Computed values

Calculations on the ZnSiN2(11-20) surface in P3m1, trigonal (slab thickness = 4.6 Å) with PBE yield an ionization potential of 5.6 eV. With PBE, we obtain for Ge2SiN4 in Cc, monoclinic a theoretical widest gap near the Fermi level of 2.271 eV and a theoretical gap between filled and empty levels of 2.271 eV. Calculations on a sheet of β-GaSe in P63/mmc (2 layers) with PBE+D3(BJ) yield a cleavage energy of 0.3 J/m2. Calculations on a neutral Os antisite on the As site (Os_As) in skutterudite LaOs4As12 (calculated in a cell of 34 atoms) with optB88-vdW yield a density of states within about 0.4 eV of the Fermi level of 0.217 states/eV per atom.